formula, space group, theory, bulk modulus [GPa]
ordered HgSe₀.₄Te₀.₆, "Imm2, No. 44", Stillinger-Weber (force field), 46